Computed values

| crystal | space group | case | functional | remark | result |
|---|---|---|---|---|---|
| protolytic cleavage of a ligand from ZrCl4 by CH3C(O)OH yielding Zr(CH3C(O)O)Cl3 and HCl in the gas phase | - | - | CCSD(T)//ωB97X-D3(BJ) | the same calculation in ωB97M-V missed its lab check on transition metals' reaction enthalpies | ΔH_rxn at 298 K -20.4 kJ mol⁻¹ |
| adsorbed CHF3 on hydroxylated bixbyite-type In2O3(111), 3.4 bridging OH/nm² | - | adsorbed as the whole molecule, 0.56 per square nanometre | r2SCAN+rVV10 | - | deformation energy of the surface 0.02 eV; energy cost of distorting the adsorbate from its free geometry to its adsorbed geometry 0.01 eV; interaction energy between the deformed adsorbate and the deformed surface -0.54 eV; nonlocal correlation contribution to the adsorption energy (dispersion) -0.16 eV; change in zero-point energy upon adsorption 0.01 eV; maximum harmonic frequency of the adsorbate 3148 cm-1 |
| α-quartz SiO2(10-10) with 7.6 vicinal silanols per nm², after adsorbing 4.6 HCl per nm² | - | removal of one surface atom as H2O(g), 1.31 nm² cell | r2SCAN+rVV10 | not checked against measurements; an upper bound | removal energy of the most easily removed site found, with surface species providing any ligands 1.04 eV |
| HfZrO4 | Pc | Si on Hf's site next to a vacancy of O, polar orthorhombic phase, Hf and Zr in alternate (001) planes, charge +2, at a 3-fold site of O, C1 symmetry, local vibrational mode: the highest of 2, mainly a stretch of O-Si | HSE06 at r2SCAN's lattice | its lab check passed, but had no case like this | harmonic frequency 841 cm-1 |
| 4H-SiC(0001), with one H on each top Si atom | - | etch step (*C)3Si• + HCl(g) → (*C)3SiCl + H(g) (the dangling bond taking Cl from HCl), 0.98 nm² cell | r2SCAN+rVV10 | this method missed its lab check on barriers; on the hexagonally stacked one of this polytype's two terraces; semilocal DFT tends to lower or remove radicals' barriers | activation energy Ea with respect to the adsorbed reactant state 0.33 eV; saddle-point energy relative to the separated-reactant asymptote 0.20 eV; Ea,rev (from adsorbed products) 0.50 eV; overall activation barrier including desorption (largest uphill energy difference from any state to a later one) 0.33 eV |
| amorphous-phase InGaZnO4 | - | O atom (neighbours Ga at 1.81 Å (which has 4 O), In at 2.16 Å (6 O), In at 2.26 Å (6 O); 3.22 Å from the defect) at an O vacancy with one H 3.5 Å away (charge 0; as H on metal; the missing O was bonded to 1 In, 1 Ga and 2 Zn; the metals nearest to the vacant site are Zn at 1.6 Å, Ga at 2.1 Å, Zn at 2.2 Å, Zn at 2.2 Å and Zn at 3.6 Å) | LAK on r2SCAN geometries | a learned potential made the glass; this form is never the stable one in HSE06 | s-projected atomic spin population (PAW sphere) 0.002 electrons; p-projected spin density integrated over the atomic PAW sphere 0.054 electrons |
| a bilayer of PtSSe (Se-Pt-S from the bottom) on PtSe2 sliding from AbC AcB to AbC BaC stacking | - | sites lettered from the bottom, anions in capitals, strained to a common lattice | DFT (LDA) | not checked against measurements | a-axis lattice constant 3.636 Å; Δ(V_vac,top − V_vac,bottom) -223.7 mV; out-of-plane 2D switchable polarisation (magnitude of ΔPz/2) 0.990 pC/m; energy barrier for layer sliding, leaving AbC BaC stacking 35.59 meV per unit cell; Eb per area for sliding from AbC BaC stacking order 3.108 meV Å⁻²; energy barrier for layer sliding, leaving AbC AcB stacking 32.46 meV per unit cell |
| HfO2 | Pca21 | Al on Hf's site next to Al on Hf's site, charge -1, spin 1/2, about C1 symmetry, nucleus: Hf with 7 O at 2.05 to 2.31 Å, 3.56 Å from the atom with the most spin | PBEsol on HSE06 geometries | this charge is never the stable one; the electron may be partly the host's own; the isotropic part lacks core polarization | isotropic component of the ¹⁷⁷Hf hyperfine tensor -9.00 MHz; dipolar ¹⁷⁷Hf hyperfine coupling constant T (A∥ = a_iso + 2T) 0.46 MHz |
| cubic CaF2 | - | nickel interstitial migration, path: the lowest for long-range travel, charge 0 | DFT-r2SCAN | a doubtful electronic state; not checked against measurements | diffusion barrier at -1.5% volume change under isotropic (hydrostatic) strain 0.526 eV; diffusion barrier at +1.5% volume change under isotropic (hydrostatic) strain 0.679 eV; Em under [110] uniaxial stress at -1% strain (most favourable orientation) 0.629 eV; Em under [110] uniaxial stress at +1% strain (most favourable orientation) 0.666 eV |
| a 6-layer stack of BN in Ab Bc Ca Bc Ab Bc stacking | - | sites lettered from the bottom, anions in capitals | optB86b-vdW | not checked against measurements; this method probably binds layers somewhat too strongly | interlayer binding energy per interface 25.66 meV Å⁻² |
| Si3H8 on Co/Si-terminated CoSi(100) with 13.7 preadsorbed Si atoms per nm² | - | periodic surface cell of 1.17 square nanometres | rev-vdW-DF2 | this method missed its lab check on clean surfaces | energy of adsorption (negative = exothermic) -0.58 eV |
| the reaction Si2H6* + F* → SiH3SiH2* + HF* on Rh(111) precovered with 9.9 F per nm² | - | 1.01 nm² cell | rev-vdW-DF2 | not checked against measurements; it may split as it lands; an adsorbed state may be short-lived | ΔE_rxn (species adsorbed separately) -1.84 eV |